Experimentally, GaNi3 (Pm-3m) has a saturation moment per atom of 0.122 μB (doped with 1 at.% Fe; printed per Fe atom, magnetization). At the WC level, GaNi3 in Pm-3m, No. 221 shows a net magnetization of 0.2 μB per atom.